DFT results

With r2SCAN meta-GGA, we obtain for a hydrogen–fluorine defect pair (H_i–F_i) in α-quartz silica (charge 0, atom: O with 1 H at 0.97 Å and 1 Si at 1.65 Å, 1.0 Å from the defect) an O Bader charge q (ground state) of -1.50 e and a Δq_Bader(O) relative to the pristine bulk of 0.12 e.